{"compound": "rhombohedral TiMoCN", "space_group": "R-3m", "method": "DFT-r2SCAN", "average volume per atom [Å^3/atom]": 10.0}